CaNiN (space group P42/mmc) by PBEsol → density 4.36 g/cm³, states at Fermi level 0.44 per eV per atom
trigonal sodium magnesium telluride (Na2MgTe2) (space group P-3m1) by r²SCAN+rVV10 → density 3.81 g/cm³, energy above competing phases 116 meV/atom, cohesive energy 2.79 eV/atom
tetragonal cadmium orthogermanate (space group I-42d) by r²SCAN → magnetic moment 0.00 μB per atom
tetragonal NiIr5Cu4 intermetallic (space group P4/n) by PBE → volume 13.2 Å³ per atom